1. CuNi<sub>4</sub> (I4/m, no. 87): BEEF-vdW (remark: doubtful: it includes the strain energy of another functional's geometry) formation energy per atom 0.05 eV per atom